Computed values

Task: estimate the rev-vdW-DF2 result for SiCl on δ-Ni2Si(100), Ni-terminated, in the b < a < c axis setting.
Answer: shortest bond from adsorbate Si to surface Ni 2.35 Å, shortest bond from adsorbate Si to surface Si 2.44 Å and Si-Cl bond length within the adsorbate 2.08 Å

Q: What does r²SCAN+rVV10 give for a 4-atom Ru cluster on TiN(111), with a full layer of O in the places of the next N, and H on one O in three (most stable horizontal arrangement) (remark: the flat form may be barely stable, or a saddle; an idealized termination)?
A: The shortest Ru-Ru distance within the cluster is 2.25 Å, the shortest distance to a surface O atom is 2.01 Å, the net Bader charge on the cluster is 0.88 e, the net Hirshfeld spin moment on the cluster is 0.8 μB and the adhesion energy against the free cluster frozen in this shape (positive if bound) is 3.91 eV.

Task: estimate the PBE0-D3(BJ) result for the gas-phase reaction Si5H12 + H2O → Si(SiH3)3(OH) + SiH4 (remark: not checked against measurements; the barrier from the reactants' complex may be much higher).
Answer: activation enthalpy at 298 K (one step, from separated reactants) 168.3 kJ/mol and activation entropy at 298 K and 1 bar (one step, from separated reactants) -135 J/(mol K)

Task: estimate the RPBE//rev-vdW-DF2 result for the reaction Ru(CH3NC(CH3)NCH2)(Me-amd)* → Ru(Me-amd)* + CH3NC(CH3)NCH2* on Ru(0001) (Me-amd: N,N'-dimethylacetamidinate) (remark: this method puts whole depositions too far uphill).
Answer: reaction energy (each species adsorbed separately) -0.53 eV

Task: estimate the ωB97X-D3(BJ) result for the saddle point for the gas-phase SiCl4 + SiH4 → SiHCl3 + SiH3Cl ligand-exchange reaction (on the singlet potential energy surface).
Answer: Si-Cl distance (forming bond) 2.37 Å and Si-Cl Mayer bond order (forming bond) 0.56

Q: What does DFT-HSE06 give for HfO2 in the polar orthorhombic phase (space group Pca2_1, No. 29) with uncompensated V_O on 6.25% of O sites (Hf32O60 periodic cell, no epitaxial constraint, relaxed lattice) (remark: not checked against measurements)?
A: The theoretical band gap (counting any defect levels) is 1.37 eV.

Task: estimate the r²SCAN+rVV10//PBE0-D3(BJ) result for the gas-phase reaction Ir(MeCp)(chd) → IrH(chd) + cyclo[C(CH2)CHCHCHCH] (chd: 1,3-cyclohexadiene) (remark: not checked against measurements).
Answer: reaction enthalpy at 298 K 361.5 kJ/mol

Q: What does r²SCAN+rVV10 give for the band of the antisymmetric C-H stretch of CH3 bonded to N (the lower in wavenumber of 2 such; 3 modes per cell) at the reacting site after the step O-Hf(C5H5)(NMe2)2* → O-HfH(C5H5)(NMe2)* + MeN=CH2 (earlier: HfCp(NMe2)3 binds at O-H and loses NMe2 as HNMe2) on α-cristobalite SiO2(101) surface with 4.9 single silanol groups per nm² (cell area 1.6 nm²) (remark: such values missed their lab check in r2SCAN+rVV10; the product may have lower forms)?
A: The harmonic wavenumber (intensity-weighted mean) is 3027 cm-1, the anharmonic wavenumber (Morse estimate) is 2898 cm-1 and the harmonic wavenumber with D in place of H is 2240 cm-1.

Q: What does CCSD(T)//ωB97X-D3(BJ) give for the reaction SeH(NH2)(g) + e⁻ → SeH(g) + NH2⁻(g) (remark: not checked against measurements)?
A: The thermochemical threshold energy at 0 K is 1.60 eV.

Task: estimate the DFT-HSE06 result for (N2)_i in amorphous In–Ga–Zn–O (In:Ga:Zn = 1:1:2) (site adjoining a void, optimized at q = 0 to molecular N2, one N with no M–N bond, the other with a 2.31 Å bond to Zn, ε_F at the CBM, chemical potential from N2 gas) (remark: a learned potential made the glass; not checked against measurements; without dispersion; one site in one model).
Answer: formation energy (charge 0) 0.88 eV

Q: What does DFT-r2SCAN give for the N-on-O substitution in a metal-insulator-metal stack (monoclinic HfO2(010), W(110) electrodes, 5.6 added O/nm²) (mixed Hf/W site (2 Hf, 2 W), 1.7 Å from the electrode's outermost plane at interface 1, 9.4×10¹³ cm⁻²) (remark: one site in one model)?
A: The number of Bader electrons that the electrode gains from the defect is -0.30, the length of the N atom's shortest bond, to W is 2.03 Å and the Bader charge of the N atom is -1.60 e.

Task: estimate the DFT-HSE06 result for interstitial Se inside the layer in free-standing monolayer WSe2 (2H) under 2% biaxial tension (remark: the same atoms are lower as another defect; may be a broken-symmetry spin state; such sites, shapes and spins missed their lab check).
Answer: net spin moment (charge 0) 0.0 μB and net spin moment (charge -1) 1 μB

Q: What does harmonic transition-state theory on rev-vdW-DF2 give for the reaction Al(CH3)I2* → AlI2* + CH3* on Mo(111) (remark: this method missed its lab check on barriers)?
A: The log10 of the forward rate constant in s⁻¹ (200 °C) is 7.3, the log10 of the forward rate constant in s⁻¹ (300 °C) is 8.2, the log10 of the forward rate constant in s⁻¹ (400 °C) is 8.8, the log10 of the backward rate constant in s⁻¹ (300 °C, per site at unit coverages) is 8.3 and the log10 of the reaction probability per collision from the gas (300 °C) is 0.0.

Task: estimate the DFT-r2SCAN result for an O atom (bonded to 3 Ga; 3.00 Å from the defect) at an O vacancy holding one H (charge +1; as H on metal; the missing O was bonded to 3 Ga; nearest metals Ga at 2.0 Å, Ga at 2.4 Å, Ga at 2.5 Å, Ga at 3.1 Å and Zn at 3.5 Å) in amorphous gallium zinc oxide with an atomic Ga:Zn ratio of 5:1 (remark: such values missed their lab check; a learned potential made the glass).
Answer: quadrupole coupling C_Q of ¹⁷O 5.83 MHz and field-gradient asymmetry η 0.40

Q: What does r²SCAN+rVV10 give for a top Ti atom (originally bonded to 4 O and 2 F) carrying 3 Cl (the surface has 3 F fewer) on fluorinated anatase TiO2(101), with 10.3 F per nm² (1.16 nm² cell) (remark: a state may be metastable)?
A: The Bader charge of the Ti atom is 2.21 e, the total Bader charge of the ligands is -1.63 e, the outward displacement of the Ti atom is 1.95 Å, the length of the Ti atom's shortest bond to the surface is 1.79 Å and the number of the Ti atom's remaining bonds to the surface is 2.

Task: estimate the r²SCAN-D4//ωB97X-D3(BJ) result for the dissociative (e,2e) reaction of gas-phase MoO2HCl leading to neutral MoO2H and the Cl⁺ ion (remark: not checked against measurements).
Answer: thermochemical threshold energy at 0 K 17.62 eV

Task: estimate the a collision-limit estimate on ωB97M(2)//PBE0-D3(BJ) result for the gas-phase reaction TaCl3(OH)2 → TaCl3(OH) + OH (remark: not checked against measurements).
Answer: log10 of an upper bound on the high-pressure rate constant in s⁻¹ (200 °C) -30.0, log10 of an upper bound on the high-pressure rate constant in s⁻¹ (300 °C) -21.5 and log10 of an upper bound on the high-pressure rate constant in s⁻¹ (400 °C) -15.6

Q: What does optB88-vdW//rev-vdW-DF2 give for Al(CH3)I* -> Al(CH3)* + I* on γ-TiAl(110) with Al termination (remark: this method puts whole depositions too far uphill)?
A: The reaction energy (each species adsorbed separately) is 0.00 eV.

Q: What does rev-vdW-DF2 give for Si-terminated Mo3Si(110) with subsurface interstitial O (3 O* per cell, areal density 4.4 nm⁻², weakest-binding one moved to its minimum-energy site 2.15–4.3 Å under the surface, other O* staying adsorbed)?
A: The vibrational frequency of O in the fixed host (lowest of three modes) is 473 cm⁻¹, the vibrational frequency of O in the fixed host (middle of three modes) is 546 cm⁻¹ and the vibrational frequency of O in the fixed host (highest of three modes) is 684 cm⁻¹.

Task: estimate the r²SCAN with HSE06 band edges + a hydrogenic model with r²SCAN's band mass result for As on Si's site in 3C-SiC (F-43m) (remark: this method missed its lab check).
Answer: transition level above valence band (+1/0) 2.19 eV and transition level below conduction band (+1/0) 0.04 eV
In the lab, SiC (4H, P63mc) shows a defect level below the conduction band of 67 meV (for As, donor, hexagonal site, Hall effect) and a defect level below the conduction band of 127 meV (for As, donor, cubic site).

Task: estimate the r²SCAN+rVV10//rev-vdW-DF2 result for HN(CH3)2 adsorbed on the (131) surface of C54-phase TiSi2 with mixed Si/Ti termination (lattice parameters a < b < c) (remark: the same calculation in rev-vdW-DF2 missed its lab check on binding energies).
Answer: harmonic free energy of adsorption at 10 Pa (200 °C) -0.53 eV, harmonic free energy of adsorption at 10 Pa (300 °C) -0.29 eV and harmonic free energy of adsorption at 10 Pa (400 °C) -0.04 eV

Task: estimate the harmonic transition-state theory on RPBE//rev-vdW-DF2 result for CoCl2_ads + Al_ads → AlCl_ads + CoCl_ads on (Al,Co)-terminated CoAl(110) (remark: the saddle is only one stage's, and another may be higher; a lower minimum lies just before the saddle; DFT didn't follow the whole path).
Answer: log10 of the forward rate constant in s⁻¹ (200 °C, per site at unit coverages) 13.0, log10 of the forward rate constant in s⁻¹ (300 °C, per site at unit coverages) 13.1 and log10 of the forward rate constant in s⁻¹ (400 °C, per site at unit coverages) 13.1

Q: What does HSE06-D3(BJ)//r²SCAN+rVV10 give for the reaction N-H* + Ru(acac)3 → N-Ru(acac)2* + Hacac (Ru(acac)3 = tris(acetylacetonato)ruthenium) at a full inhibitor layer of acetic acid (bound by AcOH + NH2* → C2H3O2* + NH3; 4.3 per nm²), less one molecule per cell, on amorphous Si3N4 with 4.3 NH2 and 4.3 NH per 100 Å² of surface (1.16 nm² supercell) (remark: not checked against measurements; from a constrained structure, not a true saddle; its edge-sharing tetrahedra may be unusually reactive; one patch of a glass that a learned potential made; the slab has a lower form)?
A: The transition-state energy (relative to the separated reactants) is 1.63 eV, the activation barrier (from the adsorbed state) is 2.86 eV and the shift of the transition-state energy by the inhibitor (inhibited less uninhibited surface, each at its best site) is 1.29 eV.

Q: What does r²SCAN-D4/SMD//B3LYP-D4 give for the aqueous reaction HOCl + Si(OH)3(SiH3) → HCl + Si(OH)3(OSiH3) (undissociated molecules at 1 mol/L in pure water, no explicit solvent) (remark: checked against only a few measurements)?
A: The Gibbs energy of reaction at 25 °C is -454.8 kJ/mol.